First-principles data

O-precovered Rh(111) (9.9 O per nm²) with adsorbed RhCl3, lateral cell area: 1.01 nm² by optB88-vdW//rev-vdW-DF2 (remark: the same calculation in rev-vdW-DF2 missed its lab check on clean surfaces; the layer rearranges into a higher form than its reference, and a lower one may exist; the search may have missed a lower arrangement of the layer) => adsorption energy E_ads (negative = bound) -2.48 eV
PH3 adsorbed on bare Ag(111), coverage 0.87 per nm², intact by rev-vdW-DF2 (remark: the same calculation in r2SCAN+rVV10 missed its lab check) => adsorption energy (negative if bound) -0.51 eV
HCOOH adsorbed on Ru(0001) precovered with 2.9 PF3 per nm², 1.02 nm² cell by optB88-vdW//rev-vdW-DF2 (remark: the same calculation in rev-vdW-DF2 missed its lab check on clean surfaces) => adsorption energy E_ads (negative = bound) -1.02 eV, ΔE_ads relative to the clean surface (positive = weaker adsorption) -0.16 eV
dicobalt hexacarbonyl tert-butylacetylene adsorbed on Si0.5Ge0.5(100)-(2×1), with one Cl on each dimer atom, coverage 0.41 × 10¹⁴ cm⁻², molecular state by RPBE-D3//r2SCAN+rVV10 (remark: not checked against measurements; one random arrangement of the alloy) => adsorption energy (negative if bound) -0.55 eV
Hf(NMe2)4 adsorbed on Ge(100)-(2×1), with one SH and one H on each dimer, and every SH on the same side of the row, coverage 0.78 × 10¹⁴ cm⁻², molecular state by rev-vdW-DF2//r2SCAN+rVV10 (remark: not checked against measurements; at best metastable, as a reacted form is lower in r2SCAN+rVV10) => adsorption energy (negative if bound) -0.66 eV
HCl adsorbed on Si-terminated NiSi2(111) precovered with 5.2 Cl per nm², 1.15 nm² cell by rev-vdW-DF2 (remark: this method missed its lab check on clean surfaces) => adsorption energy E_ads (negative = bound) -0.34 eV, ΔE_ads relative to the clean surface (positive = weaker adsorption) -0.14 eV
W(NtBu)2(NMe2)2 adsorbed on α-cristobalite SiO2(101) with 4.9 F per nm², coverage 0.61 × 10¹⁴ cm⁻², molecular state by HSE06-D3//r2SCAN+rVV10 (remark: not checked against measurements) => adsorption energy (negative if bound) -0.75 eV
SiH2Cl2 on CoSi2(111) with Si termination and an Cl precoverage of 9.0 per nm², lateral cell area: 1.12 nm² by r2SCAN+rVV10//rev-vdW-DF2 (remark: the same calculation in rev-vdW-DF2 missed its lab check on clean surfaces; the surface itself rearranges; may include a further rebuilding of the surface) => adsorption energy E_ads (negative = bound) -0.28 eV, ΔE_ads relative to the clean surface (positive = weaker adsorption) 0.08 eV
Ir(Me-amd)(CO)2 adsorbed on Ir(111) precovered with 11.2 Al per nm², 1.61 nm² cell, Me-amd: N,N'-dimethylacetamidinate by optB88-vdW//rev-vdW-DF2 (remark: the same calculation in rev-vdW-DF2 missed its lab check on clean surfaces; the surface itself rearranges; an adsorbed state may be short-lived; the search may have missed a lower arrangement of the layer) => adsorption energy E_ads (negative = bound) -4.17 eV
Ga(CH3)3/InAs(110) (clean surface), coverage 0.64 × 10¹⁴ cm⁻², molecular state by rev-vdW-DF2//r2SCAN+rVV10 (remark: the same calculation in r2SCAN+rVV10 missed its lab check) => adsorption energy (negative if bound) -0.82 eV
H2 on aluminum-terminated γ-TiAl(110) with a pre-existing hydrogen coverage of 8.8 atoms per nm², lateral cell area: 1.37 nm² by RPBE//rev-vdW-DF2 (remark: the same calculation in rev-vdW-DF2 missed its lab check on clean surfaces) => adsorption energy E_ads (negative = bound) -0.15 eV, ΔE_ads relative to the clean surface (positive = weaker adsorption) -0.15 eV
SiH4 on Mo3Si(110) with Si termination and an Cl precoverage of 8.9 per nm², lateral cell area: 1.35 nm² by r2SCAN+rVV10//rev-vdW-DF2 (remark: the same calculation in rev-vdW-DF2 missed its lab check on clean surfaces) => adsorption energy E_ads (negative = bound) -0.25 eV
SiMe3(NMe2) adsorbed on bare diamond(100), with symmetric dimers (2×1), coverage 0.99 × 10¹⁴ cm⁻², molecular state by ωB97M-V//r2SCAN+rVV10 (remark: the same calculation in r2SCAN+rVV10 missed its lab check; at best metastable, as a reacted form is lower in r2SCAN+rVV10) => adsorption energy (negative if bound) -0.71 eV
N2 adsorbate on a clean MgO(100) substrate, coverage 0.71 × 10¹⁴ cm⁻², molecular state by rev-vdW-DF2//r2SCAN+rVV10 => adsorption energy (negative if bound) -0.15 eV
F-precovered Mo(321) (10.8 F per nm²) with adsorbed CH3, lateral cell area: 1.11 nm² by optB88-vdW//rev-vdW-DF2 (remark: the same calculation in rev-vdW-DF2 missed its lab check on clean surfaces) => adsorption energy E_ads (negative = bound) -1.79 eV, ΔE_ads relative to the clean surface (positive = weaker adsorption) 0.97 eV
BF3 on the fluorinated anatase TiO2(101) surface, terminal F 5.2 nm⁻², bridging F 5.2 nm⁻², coverage 0.86 × 10¹⁴ cm⁻², molecular state by rev-vdW-DF2//r2SCAN+rVV10 (remark: not checked against measurements) => adsorption energy (negative if bound) -0.18 eV
SiH3(NMe2) adsorbed on GaAs(100)-(2×2), ending in As-S pairs, coverage 0.78 × 10¹⁴ cm⁻², molecular state by HSE06-D3//r2SCAN+rVV10 (remark: not checked against measurements) => adsorption energy (negative if bound) -0.66 eV
HBr bound to the Si-terminated (210) face of HfSi (unit cell with b < c < a) by r2SCAN+rVV10//rev-vdW-DF2 (remark: the same calculation in rev-vdW-DF2 missed its lab check) => adsorption energy E_ads (negative = bound) -0.65 eV
SiH(NMe2)3 adsorbed on W(110), with half a layer of O in threefold hollows (2×1), coverage 0.88 per nm², intact by rev-vdW-DF2 (remark: not checked against measurements; at best metastable, as a reacted form is lower in r2SCAN+rVV10) => adsorption energy (negative if bound) -1.04 eV
CH3 on NbSi2(10-12) with Si termination and an Cl precoverage of 3.9 per nm², lateral cell area: 1.53 nm² by optB88-vdW//rev-vdW-DF2 (remark: the same calculation in rev-vdW-DF2 missed its lab check on clean surfaces) => adsorption energy E_ads (negative = bound) -2.53 eV, ΔE_ads relative to the clean surface (positive = weaker adsorption) -0.04 eV
InMe3 adsorbed on GaN(10-10), with one OH on each top Ga and one H on each top N, coverage 1.01 × 10¹⁴ cm⁻², molecular state by rev-vdW-DF2//r2SCAN+rVV10 (remark: not checked against measurements; at best metastable, as a reacted form is lower in r2SCAN+rVV10) => adsorption energy (negative if bound) -0.82 eV
Co(CO)4 adsorbed on the N(CH3)2-precovered (2.6 nm⁻²), Co/Si-terminated CoSi(100) surface, lateral cell area: 1.17 nm² by r2SCAN+rVV10//rev-vdW-DF2 (remark: the same calculation in rev-vdW-DF2 missed its lab check on clean surfaces; the energy of spin polarization is rev-vdW-DF2's; an adsorbed state may be short-lived; it may split as it lands; the slab's lower magnetic state isn't used) => adsorption energy E_ads (negative = bound) -2.86 eV
adsorbed O2 on the Al/Cu-terminated (001) facet of the η2 phase of CuAl (lattice parameters a > c > b) by optB88-vdW//rev-vdW-DF2 (remark: the same calculation in rev-vdW-DF2 missed its lab check; some starts fell apart, so it may be short-lived) => adsorption energy E_ads (negative = bound) -3.67 eV, formation energy ΔEf with respect to gaseous H2O and H2 1.10 eV
XeF2 adsorbed on Si(111) with monolayer CH3 termination of the top Si atoms, coverage 0.87 × 10¹⁴ cm⁻², molecular state by rev-vdW-DF2//r2SCAN+rVV10 (remark: not checked against measurements; the gap nearly closes, so it's sensitive to the cell and method; at best metastable, as a reacted form is lower in r2SCAN+rVV10) => adsorption energy (negative if bound) -0.19 eV